{"formula": "InAg₃Mg₂", "sg": "P3̄m1, #164", "case": "(112̄0) surface, 4.7 Å film", "xc": "r²SCAN+D3(BJ)-ATM", "remark": "doubtful", "DOS near EF (about ±0.2 eV) [states/eV per atom]": 0.335}
{"formula": "Sn₂InPd₂Au", "sg": "P3̄m1, #164", "xc": "PET-MAD-S 1.6 (machine-learned potential)", "compression modulus [GPa]": 80}
{"formula": "NbFr₂SeBr₅", "sg": "I4mm, #107", "xc": "DFT-PBEsol", "volume per atom [A^3/atom]": 34.7}
{"formula": "CdZn₅Hg₆Se₄Te₈", "sg": "Fmm2, #42", "xc": "DFT (r2SCAN)", "volume per atom [A^3/atom]": 30.3}
{"formula": "Cu₉AuPd₂", "sg": "P4/mmm, #123", "case": "platinum on the copper site (Pt_{Cu}) (site 2 of 4), 1 in 36", "xc": "DFT-PBEsol", "DOS near EF (about ±0.4 eV) [states/eV per atom]": 0.338}
{"formula": "ZrMn₂Ge₂", "sg": "I4/mmm, #139", "case": "(100) surface, 3.8 Å film", "xc": "DFT (r2SCAN)", "vacuum work function [eV]": 4.46}
{"formula": "Sc₃GeS₂", "sg": "P3̄m1, #164", "case": "cobalt on the germanium site (Co_{Ge}), 1 in 4", "xc": "DFT (r2SCAN)", "lattice constant a [Å]": 3.633, "lattice parameter c [Å]": 9.527, "average distance from the impurity site to the 6 nearest atoms [Å]": 2.597, "volume change per atom [%]": -2.076}
{"formula": "Al₂InP₂Sb", "sg": "Imm2, #44", "case": "(010) surface, 12.4 Å film", "xc": "PBEsol+D3(BJ)", "electron affinity χ [eV]": 4.22}
{"formula": "Mn₂Cu₂Ca₃Sb₄", "sg": "P3̄m1, #164", "case": "neutral calcium vacancy (V_{Ca}) (9-fold site), 33-atom cell", "xc": "DFT-PBEsol", "DOS near EF (about ±0.4 eV) [states/eV per atom]": 0.274, "degree of spin polarisation around EF [%]": -7.35, "net spin magnetization integrated over the cell [μ_B]": 0.304, "largest on-site spin moment [μ_B]": 3.768}
{"formula": "SnHgCa", "case": "slab cut parallel to the (101̄0) plane, about 8 Å thick, with Ag for the outermost Hg", "xc": "DFT-PBEsol", "DOS near EF (about ±0.2 eV) [states/eV per atom]": 0.557}
{"formula": "CaSnS2", "sg": "P4/nmm", "xc": "DFT-PBEsol", "E_form [eV/atom]": -1.33}
{"formula": "ScNi2Al", "sg": "Fm-3m", "case": "(110) surface, 4.2 Å film", "xc": "r²SCAN+rVV10", "remark": "doubtful", "DOS near EF (about ±0.2 eV) [states/eV per atom]": 0.624}